When substitutional Sn on the Al site in cubic InAl3As4 [P-43m] (chemically ordered alloy) is calculated with DFT (r2SCAN) (remark: this charge state isn't settled), the shortest Sn–As bond length, q = 0 is 2.70 Å and the displacement of Sn from the lattice site in charge state 0 is 0.02 Å.